ZrIn3TlTe4 (P-1, triclinic)
functional: SCAN0
remark: doubtful: it includes the strain energy of another functional's geometry
alloy formation enthalpy from the C2/m parent compounds Tl4ZrTe4 and In4ZrTe4: -4.408 meV/atom